Simulation summary

HSE06 hybrid DFT gives Si on C's site near the interface of SiO2 on 4H-SiC(11-20) (2.0 Å into the 4H-SiC from interface 1, at a site bonded to 4 Si) (remark: one site in one model; includes a wider rearrangement of the stack; this method missed its lab check) a defect effective U parameter centered on charge state +1 of 0.00 eV, a defect effective U parameter centered on charge state 0 of 2.52 eV and a defect effective U parameter centered on charge state -1 of 0.20 eV.

TASK predicts that O interstitial near the amorphous Al2O3/amorphous InGaZn4O7 interface (5.1 Å into the amorphous Al2O3 from interface 1, bonded to 3 Al at charge 0, bonded to 3 Al at charge -2) (remark: one site in one model; the defect moves or rebonds away from this site; not converged with the cell's size; the same calculation in HSE06 missed its lab check) has a defect effective U parameter centered on charge state -1 of 0.52 eV.

HISS predicts that an As vacancy near the interface of Al2O3 on cation-terminated In0.5Ga0.5As(001) (7.9 Å into the In0.5Ga0.5As from interface 1, the upper cation-terminated (001) face of In0.5Ga0.5As against Al2O3, at a site bonded to 2 Ga + 2 In) (remark: one site in one model; the defect moves or rebonds away from this site; not converged with the cell's size; the same calculation in HSE06 missed its lab check) has a defect effective U parameter centered on charge state -2 of -0.25 eV.